First-principles data

Ni4CoFe2 (space group R3m) / r²SCAN / near-Fermi-level density of states (DOS, window half-width ≈ 0.2 eV) 0.934 states/eV per atom / electron spin polarization in an energy window around E_F -70.54 % / largest atomic spin magnetic moment 2.887 μB
GaCoZr2(010) (space group P21/m), 11.3 Å thick layer / HSE / near-Fermi-level density of states (DOS, window half-width ≈ 0.2 eV) 0.544 states/eV per atom
CeO(001) (space group Fm-3m), 12.3 Å thick layer / GGA-PBEsol / near-Fermi-level density of states (DOS, window half-width ≈ 0.2 eV) 2.239 states/eV per atom
Al3CoSc2(10-10) (space group P63/mmc), 4.5 Å thick layer / HSE / near-Fermi-level density of states (DOS, window half-width ≈ 0.2 eV) 0.580 states/eV per atom
Zn5Ag4, (100) film, slab thickness ca. 8 Å, Miller indices {110} in the underlying cubic lattice, Mg substitution at the outermost Ag positions / optPBE-vdW (remark: doubtful) / near-Fermi-level density of states (DOS, window half-width ≈ 0.2 eV) 0.337 states/eV per atom
BiIn2Sr, (100) film, ca. 10 Å thick, in the ordered crystal's own setting, outermost In sites occupied by Al / r²SCAN / near-Fermi-level density of states (DOS, window half-width ≈ 0.2 eV) 0.464 states/eV per atom
ZnSc3Mg, (010) film, approximately 10 Å in thickness, {001}-oriented in the parent tetragonal frame, yttrium in place of the outermost scandium / r²SCAN / near-Fermi-level density of states (DOS, window half-width ≈ 0.2 eV) 0.879 states/eV per atom
SrCaAuAl (space group Amm2), (110) surface, 7.8 Å film / HSE / near-Fermi-level density of states (DOS, window half-width ≈ 0.2 eV) 0.496 states/eV per atom
Pd5Pt(11-20) (space group P-6m2), 8.2 Å thick layer / r²SCAN / near-Fermi-level density of states (DOS, window half-width ≈ 0.2 eV) 2.199 states/eV per atom
Ta2Nb (space group I4/mmm), (100) surface, 9.8 Å film / HSE / near-Fermi-level density of states (DOS, window half-width ≈ 0.2 eV) 0.652 states/eV per atom
InRh2Mg (space group Fm-3m) / OFR2 / near-Fermi-level density of states (DOS, window half-width ≈ 0.2 eV) 0.338 states/eV per atom / average band velocity magnitude at E_F 6.905 10⁵ m/s
PtNi2Cu3 (space group P-6m2) / r²SCAN / near-Fermi-level density of states (DOS, window half-width ≈ 0.2 eV) 0.705 states/eV per atom
Sn4Mn6LaGe2(10-11) (space group P6/mmm), 12.2 Å thick layer / DFT-LDA / near-Fermi-level density of states (DOS, window half-width ≈ 0.2 eV) 0.699 states/eV per atom / electron spin polarization in an energy window around E_F -16.75 % / largest atomic spin magnetic moment 3.513 μB
WTaGe2Si2(110) (space group P4/mmm), 9.3 Å thick layer / HSE / near-Fermi-level density of states (DOS, window half-width ≈ 0.2 eV) 0.477 states/eV per atom
CuIrTi4, (110) film, t ≈ 8 Å, outermost Cu atoms replaced with Au / BEEF-vdW / near-Fermi-level density of states (DOS, window half-width ≈ 0.2 eV) 1.059 states/eV per atom / electron spin polarization in an energy window around E_F 17.27 % / largest atomic spin magnetic moment 0.632 μB
Y2RuFe3 (space group P63/mmc), (10-10) surface, 8.7 Å film / r²SCAN / near-Fermi-level density of states (DOS, window half-width ≈ 0.2 eV) 0.750 states/eV per atom / electron spin polarization in an energy window around E_F -40.17 % / largest atomic spin magnetic moment 2.969 μB